DFT results

When CoTeS (space group P3m1) is calculated with r²SCAN+rVV10, the ρ × λ (worst axis) is 32.2 ×10⁻¹⁶ Ω m².